Task: estimate the r2SCAN on r2SCAN+rVV10 geometries result for a surface O atom (bonded to Si, and to Al of the adsorbate; level with the adsorbate-free surface's top heavy atom; one of 2 alike) beside the adsorbed product of the step O-H* + O-AlEt2* → (O)2AlEt* + C2H6 (earlier: AlEt3 monomer binds at O-H and loses Et as C2H6) on OH-terminated amorphous SiO₂ (4.1 OH nm⁻²) (adsorbed at a surface density of 0.69 × 10¹⁴ per cm²) (remark: one small patch, and a learned potential made the glass; the surface is metastable, as it has a lower form; the product may have lower forms).
Answer: O Bader charge (ground state) -1.62 e, Q_Bader of O (final state, incl. core-hole charge) -0.88 e and spread of initial-state O 1s binding-energy shifts over like sites (maximum minus minimum) 0.16 eV

Q: What does DFT (r2SCAN) give for a vacancy of O in α-Al2O3 [R-3c] (charge 0) (remark: the vacancy's electrons may be shared out unevenly)?
A: The O Bader charge averaged over 2 atoms located 3.8 Å from the center of the defect is -1.67 e and the Al Bader charge averaged over 2 atoms located 4.2 Å from the center of the defect is 2.51 e.

Q: What does r2SCAN on r2SCAN+rVV10 geometries give for a surface O atom (bonded to H and 2 Hf, and to Hf of the adsorbate; donating an H bond to O; 2.5 Å below the adsorbate-free surface's top heavy atom) beside intact adsorbed HfF4 on OH-terminated amorphous HfO₂ (6.7 OH nm⁻²) (adsorbed at a surface density of 0.84 × 10¹⁴ per cm²) (remark: one small patch, and a learned potential made the glass)?
A: The O Bader charge (ground state) is -1.37 e and the Q_Bader of O (final state, incl. core-hole charge) is -0.84 e.